First-principles data

When a slab model of the (100) surface of BaMg$_2$Ge$_2$ (about 9 Å thick, with Al for the outermost Mg) is calculated with HSE12 (remark: doubtful: this k-mesh is coarse for a metal), the work function is 3.2 eV.
When a (110)-oriented CrTiCN surface (space group No. 99) (10.4 Å film) is calculated with HSEsol (remark: doubtful), the work function is 3.9 eV.
When the $\mathrm{Cd_{In}}$ defect in a sheet of InGeS$_3$ (1 in 8) is calculated with r²SCAN+D3(BJ)-ATM, the work function is 6.5 eV.
We ran DFT-LDA on an atomically thin sheet of W2ReS4Se2 (space group Cm) (2 layers thick) (remark: doubtful) and found that its work function is 4.3 eV.
We ran DFT (PBEsol) on a (001)-oriented ZrPdIn$_2$ surface (space group No. 63) (3.5 Å film) and found that its work function is 4.1 eV.
When a (0001)-oriented Co surface (space group No. 191) (4.0 Å film) is calculated with hybrid DFT (HSE06) (remark: doubtful: the run may have ended in a false, metastable or unconverged electronic or spin state), the work function is 5.2 eV. Measurements on Co (P63/mmc) find a work function of 5.2 eV (single crystal, (0001) face, angle-resolved photoemission).
We ran DFT (PBEsol) on a (10$\bar{1}$0)-oriented LiRhSe$_2$ surface (space group No. 164) (9.8 Å film) and found that its work function is 5.2 eV.
When a (10$\bar{1}$0)-oriented MgAu$_2$Ga surface (space group No. 194) (3.8 Å film) is calculated with vdW-DF-cx, the work function is 4.1 eV.
When the (001) surface of TiNb2Mo6 (space group P-1) (15.1 Å film) is calculated with DFT (PBEsol), the work function is 4.1 eV.
When a (10$\bar{1}$0)-oriented BaMgAu surface (space group No. 189) (7.0 Å film) is calculated with DFT (r2SCAN), the work function is 2.3 eV.
When the (100) surface of SrNiGe2 (space group Cmmm) (8.3 Å film) is calculated with DFT (r2SCAN) (remark: doubtful: the cells may differ in a second way, such as a distortion that only some of them made, so their differences needn't come from the stated change), the work function is 3.6 eV.
We ran optB88-vdW on a (100)-oriented TiCo surface (space group No. 62) (7.8 Å film) and found that its work function is 3.0 eV.
When a (100)-oriented Li$_3$UO$_4$ surface (space group No. 139) (6.7 Å film) is calculated with DFT (r2SCAN) (remark: doubtful), the work function is 2.1 eV.
When a slab model of the (11$\bar{2}$0) surface of LaNiSi$_2$ (about 8 Å thick (on the ordered crystal's own axes)) is calculated with hybrid DFT (HSE06), the work function is 3.7 eV.
We ran DFT-LDA on a (100)-oriented UCuBi$_2$ surface (space group No. 129) (9.0 Å film) (remark: not the ground state) and found that its work function is 4.1 eV.
When a (11$\bar{2}$0)-oriented La$_2$RuSi surface (space group No. 160) (4.2 Å film) is calculated with optB88-vdW, the work function is 3.4 eV.